DFT results

- initially clean α-Al2O3(1-102) surface after adsorption of 12.3 HF molecules per nm², removal of one surface atom as AlF3(g), cell area 1.22 nm²: r2SCAN+rVV10 (remark: not checked against measurements; a rebuilt layer, which a real surface needn't reach; an upper bound) lowest-energy removal cost among the sites examined, any ligands taken off the surface 2.90 eV
- a shorted capacitor of tetragonal (P4mm) BaTiO3 (001) between Pt(001) electrodes, 17 cation planes thick, ending in BaO, at -3% biaxial strain, fcc Pt strained to fit the film, abrupt single-domain model: TASK on r2SCAN+rVV10 geometries (remark: not checked against measurements) E⊥ in the film (normal to the film plane, negative if opposing P) 0.8 MV/cm
- amorphous In-Ga-Zn oxide (In:Ga:Zn = 5:1:6), In atom (bonded to 6 O; to 5 O without the defect; 2.73 Å from the defect) at interstitial H (charge +1; as a hydroxyl; nearest metals Zn at 2.4 Å, Ga at 2.5 Å, In at 2.7 Å, In at 2.7 Å and In at 3.0 Å): LAK on r2SCAN geometries (remark: such values missed their lab check, which had only other elements; a learned potential made the glass; includes a lasting rearrangement of the glass) C_Q(¹¹⁵In) -102 MHz
- amorphous In-Zn oxide (In:Zn = 1:2), In atom (neighbours O at 2.03, 2.06, 2.10, 2.17 and 2.36 Å; nearest metal Zn at 3.00 Å; 1.95 Å from the defect) at an O vacancy (charge +2; the missing O was bonded to 2 In and 2 Zn; nearest metals Zn at 1.9 Å, In at 1.9 Å, Zn at 2.0 Å, In at 2.5 Å and Zn at 3.0 Å): LAK ΔSCF on r2SCAN geometries (remark: not checked against measurements; a learned potential made the glass; without the cell's charged background, about 0.2 eV higher per unit of positive charge) indium 3d core-level binding energy minus its mean value in the film without defects 0.32 eV
- Si dangling bond (backed by two N and one O) with added S near the interface of SiO2 on Si3N4, d_int = 0.7 Å (in a-Si3N4, from interface #2): HSE06 (remark: one site in one model; its depth differs with its charge; the site was built around H, so may be tight; a lower structure may be missing; the passivant also bonds to other atoms; a nearby site is lower; a lower state of another sort isn't counted; not checked against measurements) Eb(S) at constant q = +1 (vs. free S atom, Eb > 0 means bound) 1.05 eV
- amorphous In-Ga oxide (In:Ga = 2:1), O atom (bonded to 2 In and 2 Ga; 3.89 Å from the defect) at an O vacancy (charge +2; the missing O was bonded to 3 In and 1 Ga; nearest metals In at 2.3 Å, Ga at 2.4 Å, In at 2.5 Å, In at 3.2 Å and Ga at 3.5 Å): r2SCAN (remark: not checked against measurements; a learned potential made the glass; without the cell's charged background, about 0.2 eV higher per unit of positive charge; with the core hole its sign may differ) initial-state contribution to the O 1s binding energy shift from the average over O atoms in the defect-free film 0.72 eV, initial-state oxygen 1s core-electron binding energy minus that of the same atom without the defect 0.47 eV
- baddeleyite-type hafnia, H interstitial next to W on the Hf site (H_i–W_Hf), charge 0, spin 1/2, about C1 symmetry, nucleus: Hf with 7 O at 2.04 to 2.26 Å, 3.34 Å from the atom with the most spin: HSE06 atomic spin population (Voronoi partitioning) 0.005 electrons, atomic d spin population ρd (PAW sphere) 0.005 electrons
- zinc-blende BP (space group F-43m), As on B's site, charge +2: HSE06 (partly with r2SCAN force constants) + T-matrix (remark: not checked against measurements; from a small supercell, whose images affect the defect strongly) lowest phonon resonance frequency (sharp or broad resonance) in the scattering phase shifts 5.2 THz
- amorphous InGaZnO4 of low density (5.24 g/cm³), O atom (bonded to 1 In, 2 Ga and 1 Zn; 2.99 Å from the defect) at interstitial H (charge +1; as a hydroxyl; nearest metals Ga at 2.4 Å, Ga at 2.6 Å, In at 2.8 Å, In at 3.1 Å and Zn at 3.3 Å): HSE06 on r2SCAN geometries (remark: such values missed their lab check; a learned potential made the glass; includes a lasting rearrangement of the glass) ¹⁷O quadrupolar coupling constant C_Q -2.23 MHz
- the reaction Si2Cl6* → SiCl2SiCl3* + Cl* on Ni/Si-terminated NiSi(111) precovered with 1.7 CH2CHCH2 per nm², 1.16 nm² cell: harmonic transition-state theory on optB88-vdW//rev-vdW-DF2 (remark: the same calculation in rev-vdW-DF2 missed its lab check on clean surfaces' barriers; may be too fast, as any rise to the separated fragments isn't counted) base-10 logarithm of the forward reaction rate constant in s⁻¹ at 200 °C 5.3, base-10 logarithm of the forward reaction rate constant in s⁻¹ at 300 °C 6.6, base-10 logarithm of the forward reaction rate constant in s⁻¹ at 400 °C 7.5, base-10 logarithm of the reaction probability per incident gas molecule at 300 °C, if not blocked by the layer -3.6
- solid Mo(iPr-guan)(NtBu)2Cl, hypothetical molecular crystal isostructural with its tungsten counterpart, space group C2/c, 4 formula units per primitive cell: rev-vdW-DF2 average Mo–Cl bond length 2.400 Å, average Mo–N bond length 1.959 Å, smallest intermolecular Cl–H separation 2.62 Å, shortest nonbonded H...H distance between molecules 2.18 Å, smallest intermolecular C–H separation 2.83 Å
- amorphous Ga-Zn mixed oxide with a molar Ga-to-Zn ratio of 2:1, O atom (bonded to 2 Ga and 1 Zn; 3.08 Å from the defect) at interstitial H (charge -1; as a hydroxyl; nearest metals Zn at 2.3 Å, Ga at 2.4 Å, Zn at 2.9 Å, Ga at 2.9 Å and Ga at 3.1 Å): r2SCAN (remark: such values missed their lab check; a learned potential made the glass; metals trap two of the electrons; includes a lasting rearrangement of the glass) ¹⁷O quadrupolar coupling constant C_Q 5.39 MHz, EFG asymmetry parameter η 0.27
- (101) surface of α-cristobalite SiO2 with 4.9 Q³ silanols/nm², gain peak (mostly the umbrella of CH3 bonded to Si) in the infrared difference spectrum (after less before, reacting groups only, field normal to the surface, 20 cm-1 line width) of the step O-H* + SiMe3(NMe2) → O-SiMe3* + HNMe2, simulation cell of 1.6 nm²: r2SCAN+rVV10 (remark: not checked against measurements; the product may have lower forms) IR intensity gain per cell, expressed as a single line of equal peak height 17 km/mol
- aqueous-phase F⁻ + SiF3-SiF3 step cleaving the Si-Si bond (cluster representation of silicon), with 3 extra explicit water molecules and 1 M etchant, via an associative route: LC-ωPBE-D3(BJ)/SMD//B3LYP-D4 (remark: this method missed its lab check) Gibbs free energy barrier at 25 °C (largest rise from the reactants or any preceding minimum) 64.1 kJ mol⁻¹, log₁₀(k_TST/s⁻¹) per bond (25 °C, [etchant] = 1 M) 1.6
- non-crystalline In–Ga–Zn oxide with [In]:[Ga]:[Zn] = 1:1:4, Ga atom (bonded to 4 O; 3.30 Å from the defect) at interstitial H (charge +1; as a hydroxyl; nearest metals Zn at 2.4 Å, Zn at 2.4 Å, Zn at 2.4 Å, Zn at 2.6 Å and In at 2.7 Å): r2SCAN (remark: such values missed their lab check; a learned potential made the glass; includes a lasting rearrangement of the glass) ⁷¹Ga QCC (C_Q) 15.6 MHz, EFG asymmetry parameter η 0.46
- Ca on Ga's site with added H near the interface of Si3N4 on the polar faces of GaN, d = 3.0 Å into GaN, interface 1: Ga-polar GaN(0001)/Si3N4: HSE06 (remark: one site in one model; its depth differs with its charge) total spin moment in charge state 0 0.00 μ_B
- polar o-Hf0.5Zr0.5O2 co-doped with cation-site Al (6.25%) and anion-site Cl (3.12%), stress-free, Hf15Zr15Al2O62Cl2 SQS supercell, one configuration: HSE06 (remark: not checked against measurements; uncertain, as one strain is very soft) Hill average of the bulk modulus, KH 157 GPa, polycrystalline shear modulus in the Hill approximation 88 GPa
- HZO (HfZrO4) (space group Pc, No. 7), O vacancy defect next to Si on the Hf site (VO–SiHf), polar orthorhombic phase, Hf and Zr in alternate (001) planes, charge +1, spin 1/2, on the O site with 2 Hf and 2 Zr at a mean 2.19 Å, about C1 symmetry, nucleus: Hf with 7 O at 2.07 to 2.26 Å, 3.77 Å from the atom with the most spin: PBEsol on HSE06 geometries (remark: hardly checked against measurements for such a metal; this charge is never the stable one; the isotropic part lacks core polarization) ¹⁷⁷Hf isotropic hyperfine parameter a_iso 12.8 MHz, dipolar ¹⁷⁷Hf hyperfine coupling constant T (A∥ = a_iso + 2T) 0.53 MHz
- Ti(OiPr)4 adsorbed on bare β-Si3N4(0001), 0.67 intact molecules per nm²: HSE06-D3//r2SCAN+rVV10 (remark: not checked against measurements; the surface is metastable, as it has a lower form) adsorption energy E_ads (negative = exothermic) -6.53 eV
- the aqueous cleavage of the Si-N bond of Si(OH)2F-NHSiH3 (a cluster model of silicon nitride) by HO2⁻ (keeping its O-O bond), 3 further explicit waters, etchant at 1 mol/L, associative path: B3LYP-D4/C-PCM (remark: this method missed its lab check; ωB97M-V's Si-N barriers are far below those from measured etch rates) Gibbs free energy at 25 °C of the upper point relative to the lower point (points taken from the ωB97M-V barrier) 50.6 kJ mol⁻¹
- amorphous In-Zn mixed oxide with a molar In-to-Zn ratio of 1:5, Zn atom (bonded to 4 O at 1.94 to 2.04 Å), non-defective cell, melt-quench realization 6: r2SCAN (remark: such values missed their lab check; a learned potential made the glass) ⁶⁷Zn NQCC (C_Q) 12.4 MHz, EFG asymmetry parameter η 0.82
- 1.4×10²¹ cm⁻³ Zn-doped InAlP2 (P-4m2 host, Al-site dopant fraction 12.5%), ordered alloy, neutral dopants in a periodic supercell, undoped r2SCAN lattice parameters, without SOC: LAK on r2SCAN geometries (remark: not checked against measurements) Fermi level position below the valence band maximum of the undoped host at the same hole concentration with a jellium background 0.279 eV
- titanium disilicide (TiSi2) (space group Cmcm, No. 63), Co diffusion by exchange with a vacancy, Ti-site substitution plus Ti vacancy, a < c < b cell convention: RPBE on r2SCAN geometries (remark: the same calculation in r2SCAN missed its lab check; an upper bound; a lower path may be missing) activation energy for diffusion with a frozen-in vacancy concentration 3.54 eV
- intermediate in the aqueous oxidation of Zn(OH)(H2O)2-SH (a cluster model of ZnS) by H2O2 at the Zn-S bond, 3 further explicit waters, etchant at 1 mol/L, multistep oxidation; at this point: with the bond whole and a new group other than water on the metal: ωB97M-V/SMD//B3LYP-D4 Zn-S Wiberg bond order (bond to the leaving group) 0.38, IAO charge on the central Zn atom 1.47 e, leaving S atom charge (IAO) -0.84 e